[r2SCAN] monoclinic LiLa₂RuO₆ (P2₁/c), -2.4% (001) biaxial strain: strong-absorption onset (α = 10 μm⁻¹) = 2.333 eV, 589 nm reflectivity = 25.00 %, 589 nm refractive index = 2.997, k at 589 nm = 0.087, 193 nm refractive index = 2.472, k at 193 nm = 1.298
[r2SCAN-L] cubic LiCu₃ZrTe₄ (P4̄3m), [001]–[110] shear strain: +2.4%: strong-absorption onset (α = 10 μm⁻¹) = 2.107 eV, 589 nm reflectivity = 37.32 %, 589 nm refractive index = 4.086, k at 589 nm = 0.458, 193 nm refractive index = 2.051, k at 193 nm = 2.023
[mBJ] Mg2Ta2O7 (C2/m), -1% uniaxial strain along [100]: strong-absorption onset (α = 10 μm⁻¹) = 5.835 eV, 589 nm reflectivity = 7.838 %, 589 nm refractive index = 1.778, k at 589 nm = 0.000, 193 nm refractive index = 2.196, k at 193 nm = 0.535
[r2SCAN] orthorhombic ordered Mg₀.₅Cd₀.₅S₀.₇₅Se₀.₂₅ (Pmm2): strong-absorption onset (α = 10 μm⁻¹) = 3.804 eV, 589 nm reflectivity = 16.39 %, 589 nm refractive index = 2.361, k at 589 nm = 0.000, 193 nm refractive index = 2.444, k at 193 nm = 1.532
[HSE06] scheelite-type CaWO₄, [110]–[001] shear strain: +4.5%: strong-absorption onset (α = 10 μm⁻¹) = 5.988 eV, 589 nm reflectivity = 11.29 %, 589 nm refractive index = 2.012, k at 589 nm = 0.000, 193 nm refractive index = 2.942, k at 193 nm = 1.028 [lab value: unstrained CaWO4 (I41/a): refractive index 1.92 (at 430 nm)]
[AK13] cubic Rb₃RhH₆ (Fm3̄m), under an applied pressure of 3 GPa: strong-absorption onset (α = 10 μm⁻¹) = 5.568 eV, 589 nm reflectivity = 7.654 %, 589 nm refractive index = 1.765, k at 589 nm = 0.000, 193 nm refractive index = 1.704, k at 193 nm = 1.381
[CAM-B3LYP] chalcopyrite MgSiAs₂, [100]–[001] shear strain: +1.5%: strong-absorption onset (α = 10 μm⁻¹) = 5.443 eV, 589 nm reflectivity = 18.60 %, 589 nm refractive index = 2.517, k at 589 nm = 0.000, 193 nm refractive index = 3.471, k at 193 nm = 1.584
[HSE06] cubic BaSrAgSb (F4̄3m), lattice fixed to that of BaSrAgBi: strong-absorption onset (α = 10 μm⁻¹) = 0.867 eV, 589 nm reflectivity = 26.75 %, 589 nm refractive index = 2.402, k at 589 nm = 1.242, 193 nm refractive index = 0.949, k at 193 nm = 1.562